Calculated properties

| Compound | Symmetry | Case | Method | Remark | Result |
|---|---|---|---|---|---|
| gas-phase dissociative ionization e⁻ + CuCl(PMe3) → Cu(PMe3)⁺ + Cl + 2 e⁻ | - | - | ωB97M-V//ωB97X-D3(BJ) | not checked against measurements | minimum energy thermochemically required for the reaction at 0 K 10.22 eV |
| platinum | No. 225 | migration of the Cl interstitial, HCl and H2 partial pressures of 1 bar each, dilute-solution approximation, compound formation neglected | r2SCAN + harmonic transition-state theory | not checked against measurements; run without spin, though r2SCAN would give the crystal moments; the small cell strains the interstitial, raising its energy; the small cell strains the saddle, raising its energy | log10 permeability in atoms/(m·s) at 100 °C -80.7; log10 permeability in atoms/(m·s) at 400 °C -37.0; log10 permeability in atoms/(m·s) at 800 °C -16.7 |